Simulation summary

We ran r2SCAN on ZnMn₃Cr₈S₁₆ (space group R3m) (at 600 K) and found that its frequency below which phonons contribute 50% of κ_L is 66 cm-1 and its frequency below which phonons contribute 90% of κ_L is 142 cm-1.